DFT results

Sc12Co6Al [Im-3, cubic] (temperature: 300) was studied in Boltzmann equation in r2SCAN, where its average phonon linewidth-to-frequency ratio at room temperature from the Boltzmann transport equation with r2SCAN equals 2.21 % and its fraction of the phonon thermal conductivity carried by interband tunneling at room temperature (r2SCAN BTE) equals 13.89 %.